Computed values

Crystal  Symmetry  Functional  Result
TlSmSiSe₄  P2₁/m  r2SCAN+rVV10 shifted to the HSE06 gap  n_∞ 2.61; electronic part of the relative permittivity (ε_el) 6.80; n at 589 nm 2.80; birefringence in the long-wavelength limit 0.078; double refraction for 589 nm light 0.090; direct absorption edge (α = 1 μm⁻¹) 3.03 eV
ZnCr₂SnO₆  R3  r2SCAN+U  zinc 3d occupation number per atom 9.9; mean energy of the filled zinc 3d states measured from the valence band edge -4.83 eV; chromium 3d occupation number per atom 4.1; mean energy of the filled chromium 3d states measured from the valence band edge -2.22 eV; tin 5s occupation number per atom 0.7; mean energy of the filled tin 5s states measured from the valence band edge -6.96 eV
Ni₃InAs  Pmmn  DFT-r2SCAN  Ni–As nearest-neighbor distance 2.37 Å; Ni–In nearest-neighbor distance 2.64 Å
K₂LiCuH₄  Fddd  DFT-r2SCAN  E_form -0.27 eV per atom
Ca₃TaO₆  R-3  DFT-r2SCAN  ⟨V_Bader⟩(Ca) 12.1 Å3; ⟨V_Bader⟩(Ta) 9.0 Å3; ⟨V_Bader⟩(O) 16.3 Å3
Ca₂Ir₃PtSi₄  P-4m2  DFT-r2SCAN  elastic constant C11 195 GPa; elastic constant C12 149 GPa; elastic constant C13 134 GPa; elastic constant C33 226 GPa; elastic constant C44 61.1 GPa; elastic constant C66 69.3 GPa
WMnAl₂  P4mm  DFT-r2SCAN  tungsten 5d occupation number per atom 5.1; tungsten 5d band centre (filled states only, Fermi level at zero) -2.87 eV; manganese 3d occupation number per atom 6.0; manganese 3d band centre (filled states only, Fermi level at zero) -2.03 eV; aluminum 3p occupation number per atom 2.2; aluminum 3p band centre (filled states only, Fermi level at zero) -4.26 eV
La4AsP2S  Imma  r2SCAN+rVV10  interband ε_2 averaged over 800–2500 nm 0.57
Cu₅Te₂S₂  C2/m  DFT-r2SCAN  free-carrier plasma energy without interband screening 2.36 eV; minimum Drude plasma frequency over polarization directions 1.42 eV; position of the lowest plasmon resonance 16.95 eV; localised surface plasmon Q factor (−ε_1/ε_2) for 633 nm light 0.14; solar-weighted absorptance of an optically thick sample 61 %; visible light transmittance of a 10 nm film 55 %
rocksalt SnAs  -  DFT-r2SCAN  average net Bader charge per Sn atom 0.74 e; average net Bader charge per As atom -0.74 e
CaV₂O₆  C2/c  DFT-r2SCAN  vanadium 3d occupation number per atom 2.9; mean energy of the filled vanadium 3d states measured from the valence band edge -2.82 eV; oxygen 2p occupation number per atom 4.8; mean energy of the filled oxygen 2p states measured from the valence band edge -1.73 eV
RuIrS₄  P2₁/c  DFT-r2SCAN  ruthenium electric field gradient (V_zz) -3.91 ×10²¹ V/m²; electric field gradient asymmetry η at the ruthenium nucleus 0.39; magnitude of the Ru quadrupole coupling constant 43.5 MHz; highest zero-field quadrupole resonance frequency of the Ru nuclei 12.7 MHz
Y₃PdCu₂Al₃  P-62m  DFT-r2SCAN  aluminum 3p occupation number per atom 2.4; aluminum 3p band centre (filled states only, Fermi level at zero) -2.41 eV
VAl₁₂  Im-3  DFT-r2SCAN  Re(ε) at 633 nm -22; dielectric loss factor ε″ at 633 nm wavelength 45
AgAuTe  C2/m  r2SCAN+rVV10  atomic volume 24.2 Å³/atom
LaPtAu  Pmma  DFT-r2SCAN  σ_abs/V for a small spherical nanoparticle in water at λ = 400–700 nm 15 μm²/μm³; σ_abs/V for a small spherical nanoparticle in water at λ = 700–1350 nm 6.4 μm²/μm³